compound; symmetry; case; functional; remark; result; experiment
LiZrNiIn; F-43m; neutral Ni vacancy, 32-atom cell, from the pure elements; AM05; doubtful: it includes the strain energy of another functional's geometry; formation energy 2.66 eV; -
vanadium aluminum oxide (VAlO3); P21/m; (001) face, 14.0 Å thick layer; r²SCAN; not the ground state; largest spin moment on one atom 1.688 μB; -
intermetallic BaIrPdIn2; P4/nmm; -; r2SCAN+rVV10; -; density of states within about 0.4 eV of the Fermi level 0.523 states/eV per atom; -
(010)-oriented C3 Ge1 Si3 Sn1 surface; Amm2; 10.3 Å thick layer; GGA-PBEsol; doubtful; density of states within about 0.2 eV of the Fermi level 0.274 states/eV per atom; -
magnesium cadmium zinc oxide (Mg2CdZn5O8); P3m1; neutral Cd vacancy, 64-atom simulation cell, with respect to the elemental phases; GGA-PBEsol; doubtful: a reported test of magnetic order or of stability may not show what is said of it; formation energy 4.27 eV; -
Hf3 Se6 Te2 V1; Pm; two-dimensional structure, 2-layer; rVV10; -; "density of states within about 0.2 eV of the Fermi level 0.442 states/eV per atom; spin polarisation near the Fermi level 74.60 %; largest spin moment on one atom 1.440 μB"; -
La6 O6 S1 Se1; R3; -; HSE; -; energy of mixing from La3SO3 and La3SeO3 in the R-3 structure 2.662 meV/atom; -
ZnSe; R3m; (11-20) surface, 6.0 Å film; DFT-LDA; -; electron affinity 3.85 eV; ZnSe (F-43m): electron affinity = 4.06 eV